Simulation summary

Q: What does DFT-HSE06 give for a V_Si defect in the near-interface region of SiO2-on-Si0.75Ge0.25(110) with Si0.75Ge0.25 pseudomorphically strained to Si (6.7 Å deep in Si0.75Ge0.25 from interface 1, site coordinated by 2 Ge and 2 Si) (remark: one site in one model; shallow levels aren't counted)?
A: The stable charge with the Fermi level at the VBM of Si0.75Ge0.25 is 0.00 e and the stable charge with the Fermi level at the CBM of Si0.75Ge0.25 is -2 e.

Task: estimate the HSE06 + a hydrogenic model with r2SCAN's band mass result for I_Se in sphalerite ZnSe (remark: the host's gap may be too narrow; this method missed its lab check).
Answer: transition level above valence band (+1/0) 2.40 eV and transition level below conduction band (+1/0) 0.02 eV

Task: estimate the DD-PBE0 on HSE06 geometries result for Fe on Ga's site next to Ge on Ga's site in beta-Ga2O3 (C2/m) (charge +1, spin 5/2, on the Ga site with 4 O at a mean 1.84 Å and the Ga site with 6 O at a mean 2.00 Å, about C1 symmetry, nucleus: O with 2 Ga at 1.84 to 1.95 Å and 1 Fe at 1.93 Å, 1.93 Å from the atom with the most spin).
Answer: isotropic ¹⁷O hyperfine coupling a -13.9 MHz, axial ¹⁷O hyperfine coupling b (A∥ = a + 2b) -2.71 MHz, quadrupole coupling eQVzz/h of ¹⁷O 4.27 MHz and net spin on the atom (in its Voronoi cell) 0.153 electrons

Task: estimate the PBEsol ΔSCF on r2SCAN+rVV10 geometries result for a Cl atom (in Cl3Ti; bonded to Ti) of the adsorbed product of the step TiCl3* → TiCl2* + Cl* (earlier: TiCl4 dissociates at its bond to Cl) on clean monoclinic ZrO2(-111) surface (adsorbed at a surface density of 0.75 × 10¹⁴ per cm²) (remark: its lab check passed, but had no case like this; the product may have lower forms).
Answer: core-level Cl 2p3/2 binding energy (from the vacuum level of the adsorbate-free surface, calibrated to one measured line) 203.79 eV

Task: estimate the DFT-PBEsol result for diffusion of the interstitial O along the coincidence interface of C54 TiSi2(001) with Ti-terminated TiN(111) (interface built from 7 and 19 surface cells respectively, rotated 4.2° relative to each other, TiN strain components -3.1% and -3.6%, shortest cell edge a and longest c) (remark: the same calculation in r2SCAN missed its lab check; an idealized interface; not relaxed in its magnetic state; the interface was relaxed in a higher electronic state).
Answer: segregation energy from the same defect in bulk TiSi2 (negative if bound) -2.72 eV

Task: estimate the HSE06 on r2SCAN geometries result for an O atom (neighbours Ga at 1.93 Å (which has 4 O), Ga at 2.01 Å (4 O), Zn at 2.10 Å (4 O), Zn at 2.12 Å (4 O); 2.54 Å from the defect) at an O vacancy (charge +2; the missing O was bonded to 2 Ga and 1 Zn; nearest metals Ga at 2.0 Å, Ga at 2.4 Å, Zn at 2.9 Å, Ga at 3.0 Å and Zn at 3.7 Å) in gallium zinc oxide (amorphous, 2 Ga per 1 Zn) (remark: such values missed their lab check; a learned potential made the glass; includes a lasting rearrangement of the glass).
Answer: quadrupole coupling C_Q of ¹⁷O 2.48 MHz and field-gradient asymmetry η 0.39

Task: estimate the BEEF-vdW on rev-vdW-DF2 geometries result for an ordered monolayer of the aminosilane C14H16F17NSi (O-H* + R-SiMe2(NMe2) → O-SiMe2R* + HNMe2, R = 1H,1H,2H,2H-perfluorodecyl) on hydroxylated α-Al2O3(1-102) (terminal OH: 4.1 per nm², bridging OH: 4.1 per nm²) (molecular coverage 2.05 nm⁻², 1 per periodic cell) (remark: not checked against measurements).
Answer: reaction energy per molecule (from the uncoated surface and the gas, negative if favourable) -1.75 eV

Task: estimate the r2SCAN+rVV10 result for the etch step SOCl2(g) → 2 Cl (each on 1 W) + SO (on 1 O) (SOCl2 breaking its S-Cl bond) on clean monoclinic WO3(001) surface (surface unit cell of 1.08 nm²).
Answer: zero-point correction to the activation barrier (from the adsorbed state) -0.01 eV, zero-point correction to the transition-state energy (relative to the separated reactants) 0.02 eV, zero-point correction to the adsorption energy before reaction 0.03 eV and zero-point correction to the reaction energy (from the separated reactants to the product) 0.05 eV

Q: What does spin-polarized r2SCAN+rVV10 on geometries relaxed without spin give for a short-circuited metal/ferroelectric/metal stack of wurtzite Al0.67Sc0.33N (0001) on Pt(111), topped by Pd(111) (8 cation planes thick, ordered alloy with zigzag chains of the rarer cation, fcc Pt and fcc Pd strained to fit the film, abrupt single-domain model, polarized away from the top interface) (remark: the same calculation in HSE06 missed its lab check)?
A: The electron barrier (interface that the polarization points away from) is 2.05 eV, the electron barrier (interface that the polarization points toward) is 2.16 eV, the hole barrier (interface that the polarization points away from) is 1.25 eV and the hole barrier (interface that the polarization points toward) is 1.14 eV.

Q: What does r2SCAN on r2SCAN+rVV10 geometries give for the reaction Si-N + CH3OH → Si-OCH3 + H-N of one molecule with one Si-N bond in non-crystalline Si2N2O (for one representative 1.72 Å Si–N bond, attacked Si coordinated by 4 N, leaving N by 3 Si, at 118° and 128° to the breaking bond) (remark: not checked against measurements; a learned potential made the glass)?
A: The energy of the molecule beside the bond before it reacts (relative to the free gas and the empty glass) is 3.18 eV.

Q: What does optB86b-vdW on r2SCAN geometries give for vacancy-assisted Co migration in hexagonal TaN (P-62m) (substitutional on the Ta site, paired with V_Ta) (remark: not checked against measurements; a lower path may be missing; activation energies built on it missed their lab check)?
A: The migration barrier (along [001]) is 3.39 eV and the top of the highest hop in which the guest moves (above the lowest guest-vacancy pair) is 0.98 eV.

Q: What does r2SCAN+rVV10 give for Si,Ti co-doped antipolar orthorhombic Pbca ZrO2 with 3.12% Si and 3.12% Ti on the cation sites (unstressed, disorder represented by a single Zr30SiTiO64 quasirandom cell)?
A: The effective coordination number of Si is 4.7, the mean bond length of Si is 1.765 Å, the effective coordination number of Zr is 6.8, the mean bond length of Zr is 2.146 Å, the effective coordination number of Ti is 6.2 and the mean bond length of Ti is 2.034 Å.